Simulation summary

Crystal  Symmetry  Method  Remark  Energy relative to the composition-weighted average of MgTiIrGa and MgHfIrGa in their F-43m forms [meV/atom]
Mg<sub>3</sub>HfTi<sub>2</sub>Ir<sub>3</sub>Ga<sub>3</sub>  Imm2  revTPSS  doubtful: it includes the strain energy of another functional's geometry  0.902